Computed values

Task: estimate the DD-PBE0 on HSE06 geometries result for Zn on Ga's site next to a vacancy of Ga in wurtzite GaN (P63mc) (charge -1, spin 3/2, about C1 symmetry, nucleus: Ga with 4 N at 1.90 to 1.97 Å, 1.9 Å from the atom with the most spin) (remark: the isotropic part lacks core polarization).
Answer: A_iso(⁶⁹Ga) -34.3 MHz and axial hyperfine coupling constant b of ⁶⁹Ga (with A∥ = a + 2b) 0.50 MHz

Task: estimate the r2SCAN+rVV10 result for the band of the bend of OH bonded to Si (2 modes per cell) at the reacting site after the step O-H* + Si(nPr)Cl3 → O-Si(nPr)Cl2* + HCl on α-cristobalite SiO2(101) with a single-silanol density of 4.9 nm⁻² (1.6 nm² per periodic cell) (remark: the product may have lower forms; less sure, as it couples to atoms that were held).
Answer: participation of the named motion in the band 68 %

Task: estimate the RPBE result for Ga at the (10-12)[1-210] symmetric tilt grain boundary of hcp Ru (A = 0.69 nm² per solute) (remark: only its sign in r2SCAN was checked against measurements).
Answer: change in Griffith work of interfacial separation per solute atom (Rice-Wang, negative if embrittling), solute kept at the site where cleavage finds it -0.58 eV

Task: estimate the ωB97X-D3(BJ) result for the gas-phase ligand exchange RuH(O)F3 + BH3 → RuH2(O)F2 + BH2F (remark: a species has a lower, rearranged form).
Answer: length of the reacting Ru–F bond in the first reactant 1.85 Å, first-reactant Mayer bond order for the Ru–F bond that undergoes reaction 0.79 and Hirshfeld stockholder charge of the first reactant's ruthenium atom 0.88 e

Task: estimate the r2SCAN+rVV10 result for Li adatom on freestanding pristine 1H-MoS2 monolayer, biaxially stretched by 6% (at the energy maximum along the penetration reaction coordinate).
Answer: vertical distance from the sheet midplane 0.00 Å, Li Bader charge 0.82 e, Hirshfeld atomic spin moment, Li 0.07 μB, total spin moment M_tot 3 μB, nearest-neighbor Li–Mo distance 2.29 Å and nearest-neighbor Li–S distance 2.42 Å

Q: What does r2SCAN+rVV10 give for a perovskite (CaTiO3)_8 cell with 1 O missing and In occupying 2 of the Ti positions (lowest-energy configuration found, zero stress, space group P1, pseudocubic axes with a ≤ b ≤ c) (remark: not checked against measurements; the cell is polar, so this may be a frozen ferroelectric's response; includes local shifts around the defects)?
A: The ionic polarization calculated from formal charges is 7.6 μC/cm2.

Task: estimate the r2SCAN result for an O atom (neighbours Ga at 2.04 Å (which has 5 O), Zn at 2.06 Å (4 O), In at 2.11 Å (4 O), In at 2.26 Å (6 O); 2.77 Å from the defect) at an O vacancy (charge +2; the missing O was bonded to 1 In, 1 Ga and 1 Zn; nearest metals In at 2.3 Å, Zn at 2.7 Å, Zn at 2.7 Å, Ga at 3.2 Å and Ga at 3.4 Å) in amorphous multicomponent oxide with In, Ga and Zn cations in a mole ratio of 4:2:3 (remark: not checked against measurements; a learned potential made the glass; includes a lasting rearrangement of the glass; without the cell's charged background, about 0.2 eV higher per unit of positive charge; with the core hole its sign may differ).
Answer: initial-state chemical shift of the O 1s binding energy from its mean in the defect-free film 0.42 eV and initial-state contribution to the O 1s binding energy shift, referenced to the same atom with no defect present 0.50 eV

Task: estimate the PBEsol result for the band of the rock of CH3 bonded to N (mixed with the antisymmetric N-C stretch of CH3 bonded to N; the 2nd highest in wavenumber of 3 such; 3 modes per cell) at the reacting site after the step SiMe3(NMe2) → SiMe3* + NMe2* on bare monoclinic ZrO2(-111) (1.3 nm² cell) (remark: not checked against measurements; the product may have lower forms; rough, from few k-points).
Answer: IR band intensity per simulation cell (sum over both field directions parallel to the surface) 88 km/mol

Q: What does r2SCAN give for a rhenium substitutional on aluminum (Re_Al) in Al7 Ga1 N8 (Cm) (ordered-alloy cell, site 4b, N coordination number 4, mean interatomic distance to these N atoms 1.89 Å)?
A: The rhenium Bader net charge at a total defect charge of +4 is 2.42 e, the rhenium Bader net charge at a total defect charge of +3 is 2.20 e, the rhenium Bader net charge at a total defect charge of +2 is 1.96 e, the rhenium Bader net charge at a total defect charge of +1 is 1.64 e, the rhenium Bader net charge at a total defect charge of 0 is 1.25 e and the rhenium Bader net charge at a total defect charge of -1 is 0.92 e.

Task: estimate the PBEsol + transition-state theory with r2SCAN vibrations result for the Nb vacancy on the Nb/Si-terminated (11-20) surface of C40 NbSi2 (without reconstruction, thermodynamically most stable termination) (remark: the same calculation in r2SCAN missed its lab check on pure metals' adatoms; a lower path may exist; may not be converged with the cell's size; this ideal face wouldn't be stable in equilibrium).
Answer: log10 D of the defect itself, not weighted by its concentration, in cm²/s at 300 °C along [001] -34.3, log10 of the surface mass-transport diffusivity δD (cm³/s) at 100 °C along [001], stoichiometric crystal -64.1, log10 of the surface mass-transport diffusivity δD (cm³/s) at 300 °C along [001], stoichiometric crystal -44.7 and log10 of the surface mass-transport diffusivity δD (cm³/s) at 400 °C along [001], stoichiometric crystal -39.3

Task: estimate the HSE06 result for Al replacing Si near the interface of SiO2 on the polar Al0.25Ga0.75N surfaces (N-face (000-1) Al0.25Ga0.75N/a-SiO2 interface 2, site 1.3 Å into the SiO2, bonded to 1 N + 3 O) (remark: one site in one model).
Answer: net spin magnetic moment in charge state +1 0.00 μB, nearest-neighbour distance of the Al atom (Al–O), q = +1 1.808 Å and intrinsic atomic orbital (IAO) partial charge of Al in charge state +1 1.33 e

Q: What does HSE06 (partly with r2SCAN force constants) + T-matrix and Boltzmann transport give for a fluorine interstitial defect (F_i) in zinc-blende AlP (N_defect = 1e20 cm^-3, charge state -1, free-carrier scattering omitted) (remark: the same calculation in r2SCAN missed its lab check on dopants that give free carriers; the defect's scattering is probably a little low; rough, as an atom is too loosely held to be harmonic)?
A: The defect contribution to the mean phonon scattering rate at 1 THz is 0.40 ns⁻¹, the defect contribution to the mean phonon scattering rate at 1.5 THz is 73 ns⁻¹, the defect contribution to the mean phonon scattering rate at 2 THz is 13 ns⁻¹, the defect contribution to the mean phonon scattering rate at 3 THz is 99 ns⁻¹, the defect contribution to the mean phonon scattering rate at 4 THz is 100 ns⁻¹ and the defect contribution to the mean phonon scattering rate at 6 THz is 85 ns⁻¹.

Q: What does binary-encounter-Bethe (BEB) theory on G0W0 levels//ωB97X-D3(BJ) give for gaseous CrCl4 (name: chromium tetrachloride) (remark: not checked against measurements)?
A: The total cross section for ionization by electron impact at 12 eV is 0.0847 Å², the total cross section for ionization by electron impact at 15 eV is 1.92 Å², the total cross section for ionization by electron impact at 20 eV is 5.98 Å², the total cross section for ionization by electron impact at 30 eV is 11.2 Å², the total cross section for ionization by electron impact at 50 eV is 15.5 Å² and the total cross section for ionization by electron impact at 70 eV is 16.4 Å².

Task: estimate the harmonic transition-state theory on RPBE//rev-vdW-DF2 result for the reaction O2* → 2 O* on Ir(111) precovered with 2.5 Me-amd per nm² (1.61 nm² cell, Me-amd: N,N'-dimethylacetamidinate).
Answer: log10 of the reverse rate constant in s⁻¹ at 300 °C, per site at unit coverages -2.5

Q: What does HSE06 give for a V_N–2H complex near the Al2O3/GaN(0001) interface (Al2O3/GaN interface 2, nitrogen-polar (000-1) orientation of the GaN, 0.9 Å into the GaN) (remark: one site in one model; the passivant doesn't stay bonded at the defect; the defect moves or rebonds away from this site; this method missed its lab check)?
A: The isotropic 27Al hyperfine parameter at the most spin-polarized atom in charge state +4 is 801.4 MHz.

Q: What does PBEsol on HSE06 geometries give for Cd on Ga's site next to Cd on Ga's site in zinc-blende GaP (F-43m) (charge -1, spin 1/2, about C2v symmetry, nucleus: P with 2 Ga at 2.30 Å and 2 Cd at 2.52 Å, with the most spin)?
A: The Voronoi atomic spin population ρ is 0.222 electrons.

Task: estimate the ωB97M-V//r2SCAN+rVV10 result for the reaction HCl(g) → Cl* + H* (dissociative adsorption) at two atoms of one trimer (bare As and bare As) on clean GaAs(111)B-(2×2) surface (in-plane supercell area 1.66 nm²) (remark: r2SCAN+rVV10 missed its lab check on barriers; a lower path may exist).
Answer: activation energy from the adsorbed state 1.59 eV, ETS relative to separated reactants 1.31 eV and energy barrier of the reverse step 0.10 eV

Task: estimate the r2SCAN+rVV10//rev-vdW-DF2 result for Mo(acac)2 → Mo(CH3C(O)CHC(CH2)O)(acac) + H (all species adsorbed on Mo(111)) (acac: acetylacetonate) (remark: this method puts whole depositions too far uphill).
Answer: ΔEr (each adsorbed species calculated separately) -0.41 eV

Task: estimate the HSE06 on r2SCAN geometries result for an In atom (bonded to 6 O; 3.10 Å from the defect) at interstitial H (charge -1; as H on metal; nearest metals In at 1.8 Å, Zn at 2.5 Å, Ga at 2.9 Å, In at 3.1 Å and Ga at 3.1 Å) in non-crystalline InGaZnO4 formed by cooling at 3 kelvin per picosecond (remark: such values missed their lab check, which had only other elements; a learned potential made the glass; usually not the lowest form at this charge; includes a lasting rearrangement of the glass).
Answer: ¹¹⁵In quadrupolar coupling constant C_Q -269 MHz

Q: What does rev-vdW-DF2 give for an ordered monolayer of the phosphonic acid C12H27O3P (R-PO(OH)2 → RPO3H* + H*, R = dodecyl, H* on a surface anion) on unpassivated (10-10) face of wurtzite ZnO (remark: not checked against measurements; a small difference, which magnifies errors; at one density or more, a proton has passed between the heads, so the equation gives their average form)?
A: The ΔE_rxn per additional molecule for a coverage change from 2.98 to 3.98 nm⁻² (exothermic if negative) is -2.9 eV.

Task: estimate the PBEsol on HSE06 geometries result for the nitrogen-nitrogen pair (N_O–N_O) in sinoite (Si2N2O) (charge -1, spin 1/2, about Cs symmetry, nucleus: N with 3 Si at 1.72 to 1.73 Å, 2.76 Å from the atom with the most spin, mean of 2 alike) (remark: this charge is never the stable one).
Answer: ¹⁴N isotropic hyperfine coupling constant 1.08 MHz, dipolar hyperfine coupling T of ¹⁴N (A∥ = A_iso + 2T) 2.24 MHz, CQ(¹⁴N) -1.82 MHz and Voronoi atomic spin population ρ 0.040 electrons

Q: What does r2SCAN give for a manganese substitutional on titanium (Mn_Ti) in anatase TiO2 (I4_1/amd) (total spin moment of 2 μB in the +1 charge state and 3 μB in the 0 charge state) (remark: the same atoms are lower as another defect; the spin is unsure; may be a broken-symmetry spin state; such values missed their lab check)?
A: The effective phonon energy at charge +1, +1/0 configuration coordinate is 33 meV, the Franck–Condon relaxation energy in charge state 0 after a vertical transition from charge state +1 is 1.00 eV, the Huang–Rhys factor on the q = 0 potential energy surface, starting from the q = +1 structure is 19, the effective phonon energy at charge 0, +1/0 configuration coordinate is 45 meV and the luminescence band width at 0 K for capture of an electron by the defect with charge +1 is 0.54 eV.

Task: estimate the PBEsol ΔSCF on r2SCAN+rVV10 geometries result for an O atom (in O4Ru; bonded to Ru, and to 2 Ge of the surface) of reacted RuO4 (inserted into a surface bond) on Cl-terminated Ge(100)-(2×1) (one Cl per dimer atom) (adsorbed at a surface density of 0.78 × 10¹⁴ per cm²) (remark: not checked against measurements; other products may be lower).
Answer: EB(O 1s) − EB(O 1s, O bonded to Ru in RuO4 gas) -2.31 eV

Q: What does r2SCAN give for an O atom (bonded to 3 Ga at 1.83 to 1.91 Å) (the 5th highest in coupling of 5 such) in amorphous Ga2O3 (defect-free, quenched sample 5) (remark: such values missed their lab check; a learned potential made the glass)?
A: The ¹⁷O C_Q is 5.62 MHz and the EFG asymmetry parameter η is 0.15.

Task: estimate the rev-vdW-DF2 result for the band of the Al-Mo stretch of Mo bonded to four Al and four Cl (mixed with the motion of the slab's own bonds; Al-Cl stretch of Cl bonded to Al and Mo; one mode per cell) at the reacting site after the step MoCl5 → MoCl4* + Cl* on clean Al(111) (1.1 nm² per periodic cell) (remark: not checked against measurements; the product may have lower forms).
Answer: infrared band strength per cell for out-of-plane polarisation 0.3 km/mol

Task: estimate the ωB97M-V/SMD//B3LYP-D4 result for the second intermediate in the aqueous cleavage of the Zr-O bond of Zr(OH)2F-OZr(OH)3 (a cluster model of ZrO2) by H3PO4 (3 further explicit waters, etchant at 1 mol/L, a path on which the metal first binds the new group; at this point: with the bond whole and a new group other than water on the metal).
Answer: WBI of the Zr–O bond to the leaving group 0.43, IAO net charge q(Zr) of the central atom 1.79 e and IAO charge on the leaving O -0.83 e

Q: What does DD-r2SCAN give for an osmium substitutional on cadmium (Os_Cd) in zinc-blende CdTe (total spin moment of 0 μB in the +2 charge state and 1 μB in the +1 charge state) (remark: such values missed their lab check)?
A: The vertical emission energy for radiative electron capture at charge state +2 is 0.98 eV, the Franck-Condon photoionization energy for electron release from charge +1 is 1.54 eV, the Eem^vert (h⁺ capture, initial q = +1) is 0.26 eV and the E_abs for hole photoemission to the valence band from q = +2 (vertical) is 0.82 eV.

Task: estimate the r2SCAN+rVV10 result for HfO2 (polar orthorhombic, No. 29) doped with Si and Ce on 3.12% and 3.12% of the cation sites respectively (zero external stress, random alloy modelled by one Hf30SiCeO64 SQS).
Answer: ECN of O 3.3 and average first-shell bond length of O 2.112 Å

Q: What does r2SCAN give for an O atom (bonded to 3 In; 3.99 Å from the defect) at interstitial H (charge -1; as H on metal; nearest metals Zn at 1.7 Å, In at 1.9 Å, In at 2.3 Å, In at 3.1 Å and In at 3.4 Å) in amorphous In-Zn mixed oxide with a molar In-to-Zn ratio of 5:1 (remark: not checked against measurements; a learned potential made the glass; usually not the lowest form at this charge; without the cell's charged background, about 0.2 eV higher per unit of positive charge; with the core hole its sign may differ)?
A: The initial-state chemical shift of the O 1s binding energy from its mean in the defect-free film is -0.38 eV and the initial-state contribution to the O 1s binding energy shift, referenced to the same atom with no defect present is 0.05 eV.

Q: What does RPBE on r2SCAN geometries give for vacancy-assisted tantalum migration in Pd2 Si1 (P-62m) (replacing palladium, with a palladium-site vacancy as its partner) (remark: not checked against measurements)?
A: The Eb(solute–vacancy), with Eb > 0 for attraction is 0.07 eV.

Task: estimate the r2SCAN+rVV10 result for a shorted capacitor of tetragonal (P4mm) PbZr0.5Ti0.5O3 (001) between TiC(001) electrodes (16 cation planes thick, ending in (Zr,Ti)O2 below and PbO above, ordered alloy, rock-salt TiC strained to fit the film, abrupt single-domain model, polarized away from the top interface, at the interface that the polarization points away from) (remark: not checked against measurements; the electrode is strained by up to 7.7%).
Answer: N_contacts/A for O(film)–Ti(electrode) 6.3 per nm², minimum d(O–Ti) across the interface (film O, electrode Ti) 1.82 Å, mean contact distance d(O_film–Ti_electrode) 1.83 Å, N_contacts/A for Pb(film)–Ti(electrode) 25.2 per nm², minimum d(Pb–Ti) across the interface (film Pb, electrode Ti) 3.20 Å and mean contact distance d(Pb_film–Ti_electrode) 3.49 Å

Q: What does DD-PBE0 on HSE06 geometries give for the lithium-lithium pair (Li_Mg–Li_Mg) in rock-salt MgO (charge -1, spin 1/2, about C2v symmetry, nucleus: Mg with 6 O at 2.06 to 2.14 Å, 4.78 Å from the atom with the most spin, mean of 2 alike) (remark: HSE06, which gave the structure, may spread the hole too far; the isotropic part lacks core polarization)?
A: The isotropic hyperfine constant a(²⁵Mg) is 0.25 MHz and the b(²⁵Mg) = (A∥ − a)/2 is -0.08 MHz.